Q: What does r2SCAN+rVV10 give for a surface Hf atom (bonded to 3 O and 4 F, and to F of the adsorbate; 2.2 Å below the adsorbate-free surface's top heavy atom) beside intact adsorbed hexafluorobutadiene on fluorinated m-HfO$_2$($\bar{1}$11) at a coverage of 18.3 F atoms nm⁻² (surface coverage 0.76 nm⁻²) (remark: the surface is metastable, as it has a lower form)?
A: The shortest Hf–O bond length is 1.96 Å, the d$_{max}$(Hf–O) is 2.25 Å, the shortest Hf–F bond length is 2.03 Å, the d$_{max}$(Hf–F) is 2.36 Å and the interatomic distance of the Hf-F bond (substrate to adsorbate) is 2.71 Å.